Calculated properties

Formula  Case  Method  Remark  Result
wurtzite gallium(III) nitride  Ta interstitial, μ_tot(q = +4) = 1 μB, μ_tot(q = +3) = 0 μB, q = +4 in a metastable atomic configuration  r²SCAN  the same atoms are lower as another defect; an unsure charge correction; such values missed their lab check  0 K emission peak width (FWHM) for capture of a CBM electron by the +4 charge state 0.40 eV
α-aluminum oxide  substitutional Mo impurity at the Al site, net magnetization 1 μB (q = +2), 2 μB (q = +1)  HSE06  such values missed their lab check  0 K emission peak width (FWHM) for capture of a CBM electron by the +2 charge state 0.76 eV; spectral width of the emission at T = 0 K (h⁺ capture, initial q = +1) 0.70 eV
4H-silicon carbide  substitutional Zn impurity at the Si site, at the h site of Si, total magnetic moment 3 μ_B for q = +1 and 2 μ_B for q = 0  HSE06  the spin is unsure; such values missed their lab check  0 K emission peak width (FWHM) for capture of a CBM electron by the +1 charge state 0.36 eV